{"formula": "Sr3Se2S", "sg": "Cc, monoclinic", "case": "temperature: 300, grain: 20", "xc": "PBEsol", "κ_lat,c (300 K, BTE, PBEsol) [W m⁻¹ K⁻¹]": 2.48}
{"formula": "Sc4Se3S", "sg": "Pm-3m", "xc": "r2SCAN", "magnetization M [μB per atom]": 0.00}
{"formula": "NaAuF4", "sg": "I4/mcm", "case": "(100) surface", "xc": "r2SCAN", "ionisation energy [eV]": 8.44}
{"formula": "HoTlTe2", "sg": "R-3m, rhombohedral", "xc": "HSE06", "remark": "4f levels left out", "theoretical smallest valence-to-conduction band separation at the same k-point [eV]": 2.08, "theoretical E_gap with SO coupling [eV]": 0.97}
{"formula": "ordered Hg0.5Zn0.5S", "sg": "R3m, rhombohedral", "xc": "QSGW with the vertex", "fundamental gap from vertex-corrected quasiparticle self-consistent GW [eV]": 1.73, "vertex-corrected QSGW direct band gap [eV]": 1.73}
{"formula": "Pd7Se2", "sg": "P21/c, monoclinic", "xc": "r2SCAN+rVV10", "crystallographic density Dx [g/cm3]": 10.70, "energy relative to competing phases [meV per atom]": 13, "E_coh per atom [eV/atom]": 4.24, "DOS at the Fermi level [per eV per atom]": 0.46}
{"formula": "BiAgP2S6", "sg": "P-1, triclinic", "xc": "r2SCAN+rVV10", "heat of formation [eV/atom]": -0.35}
{"formula": "GaCoFe3", "sg": "Cm, monoclinic", "xc": "r2SCAN", "crystallographic density Dx [g/cm3]": 8.23, "energy relative to competing phases [meV per atom]": 57, "E_coh per atom [eV/atom]": 4.43, "DOS at the Fermi level [per eV per atom]": 0.44}
{"formula": "Cd3Te2Se", "sg": "Cc, monoclinic", "case": "temperature: 600, carriers: holes, doping: 19", "xc": "r2SCAN", "AMSET-calculated p-type mobility at 600 K along the axis with the second-highest mobility [cm² V⁻¹ s⁻¹]": 14, "POP share of the total hole scattering rate at 600 K (pure crystal) [%]": 93, "Fröhlich scattering rate for holes in the pristine material at 600 K [per ps]": 144.9, "hole mobility at p = 10¹⁹ cm⁻³ and 600 K (AMSET) [cm² V⁻¹ s⁻¹]": 14, "AMSET electrical conductivity at 600 K for a hole concentration of 10¹⁹ cm⁻³ [S/cm]": 22, "maximum p-type power factor along the best axis at 600 K from AMSET [μW/(cm K²)]": 10.1}
{"formula": "CoFe5", "sg": "P4/mmm, tetragonal", "case": "(111)-oriented surface", "xc": "r2SCAN", "surface energy per unit area [J/m^2]": 2.75}
{"formula": "TmPb2SbO6", "sg": "C2/c, monoclinic", "xc": "r2SCANh", "static relative permittivity": 48.8}
{"formula": "monoclinic WNiO4", "xc": "derived from displacements and Berry phases for the dielectric response (r2SCAN+U)", "lowest IR-active phonon frequency [cm⁻¹]": 184}
{"formula": "BeCd3Se4", "sg": "I-42m, tetragonal", "xc": "HSE06", "theoretical bandgap energy [eV]": 2.07}
{"formula": "Co12PaB6", "sg": "R-3m, rhombohedral", "xc": "r2SCAN", "K0 [GPa]": 235}
{"formula": "MoSnO2", "sg": "C2/m, monoclinic", "xc": "r2SCAN, with independent particles", "extinction coefficient k of the film at 365 nm": 1.73, "refractive index n of the film at 365 nm": 1.57}
{"formula": "ordered Hf0.75Zr0.25O2", "sg": "P1, triclinic", "xc": "r2SCAN", "K0 [GPa]": 202}